Task: estimate the r2SCAN result for the Ni_W defect in orthorhombic Hf1 Si1 W1 in Pnma, No. 62 (on 1 of 8 sublattice sites).
Answer: substitution energy 0.3 eV

Q: What does HSE06 give for the Br_O defect in wakefieldite (YVO4) (on 1 of 24 sublattice sites) (remark: doubtful: it includes the strain energy of another functional's geometry)?
A: The substitution energy is 4.2 eV.

Task: estimate the PBEsol result for the Cr_V defect (next to 12 V and 2 Zn) in tetragonal V8 Zn1 in I4/mmm, No. 139 (on 1 of 24 sublattice sites).
Answer: substitution energy 0.1 eV

Q: What does SevenNet-0 (machine-learned potential) give for the Li_Mg defect in tetragonal Mg1 Sn2 Y1 in P4/mmm, No. 123 (on 1 of 8 sublattice sites)?
A: The substitution energy is -0.4 eV.

Task: estimate the PBEsol result for As substituting for O in MgCdZn2O4 in I-4 (1 in 16).
Answer: substitution energy 5.1 eV

Q: What does PBEsol give for Ag substituting for Zr in rock-salt ZrN in Fm-3m (1 in 27)?
A: The substitution energy is 5.5 eV.

Task: estimate the PBEsol result for Y substituting for Sr in SrAuIn2Ge in I4mm (1 in 5).
Answer: substitution energy 0.7 eV

Q: What does HSE06 give for Zn substituting for In in chalcopyrite AgInS2 in I-42d (1 in 8) (remark: doubtful: it includes the strain energy of another functional's geometry)?
A: The substitution energy is 1.2 eV.

Q: What does HSE06 give for Hg substituting for Zn in Sr5Mg4Zn in P4/mmm (1 in 4) (remark: doubtful: it includes the strain energy of another functional's geometry)?
A: The substitution energy is -0.8 eV.

Task: estimate the MACE-MPA-0 (machine-learned potential) result for Pd substituting for Cu in Cu2ZnGeTe4 in I-42m (1 in 10).
Answer: substitution energy 0.0 eV

Task: estimate the r2SCAN result for Zr substituting for W (site 1 of 2) in TiTaW2Co12 in Amm2 (1 in 4).
Answer: substitution energy -0.4 eV

Task: estimate the PBEsol result for Pt substituting for Ag in La2AgCu in Pmn21 (1 in 8).
Answer: substitution energy -2.0 eV

Task: estimate the PET-MAD-S 1.6 (machine-learned potential) result for Al substituting for B in hR24-WB3 in R-3m (1 in 24).
Answer: substitution energy 4.0 eV

Q: What does r²SCAN+D3(BJ) give for the P_O defect (next to 1 Ge and 2 Zr) in orthorhombic Ge1 O8 Ti1 Zr2 in Cmmm, No. 65 (on 1 of 32 sublattice sites) (remark: doubtful: it includes the strain energy of another functional's geometry)?
A: The substitution energy is 7.5 eV.

Q: What does r2SCAN give for Ti substituting for Nb in NbW3 in P42/mmc (1 in 8)?
A: The substitution energy is -0.1 eV.

Q: What does PBEsol give for the Ti_Sc defect in cubic C1 Rh3 Sc1 in Pm-3m, No. 221 (on 1 of 8 sublattice sites) (remark: doubtful)?
A: The substitution energy is 1.3 eV.

Q: What does LDA give for the Zn_Cd defect (site 3 of 3) in trigonal Cd1 I2 in P-3m1, No. 164 (on 1 of 12 sublattice sites)?
A: The substitution energy is 0.3 eV.

Q: What does PBEsol give for the Br_N defect in rock-salt InN (on 1 of 16 sublattice sites)?
A: The substitution energy is 2.6 eV.

Task: estimate the PBEsol result for the In_Si defect (next to 3 C) in monoclinic C1 Ge2 Si1 in Pm, No. 6 (on 1 of 6 sublattice sites).
Answer: substitution energy 0.6 eV

Task: estimate the r²SCAN+rVV10 result for the Sn_Bi defect in rhombohedral Au3 Bi2 K1 Rb2 in R-3m, No. 166 (on 1 of 8 sublattice sites) (remark: doubtful).
Answer: substitution energy 0.4 eV

Task: estimate the PET-OMat-S (machine-learned potential) result for I substituting for Se in TiSe in P-6m2 (1 in 18).
Answer: substitution energy 2.3 eV

Task: estimate the MS-B86bl result for the Re_Nb defect in WC-type NbN (on 1 of 18 sublattice sites) (remark: doubtful: it includes the strain energy of another functional's geometry).
Answer: substitution energy 3.3 eV

Task: estimate the MACE-MPA-0 (machine-learned potential) result for Nb substituting for Hf in HfTi4C2N3 in I4mm (1 in 5).
Answer: substitution energy 1.7 eV

Task: estimate the PBEsol result for the As_S defect in orthorhombic ordered MgS0.25Te0.75 in Pmn21, No. 31 (on 1 of 4 sublattice sites).
Answer: substitution energy 3.2 eV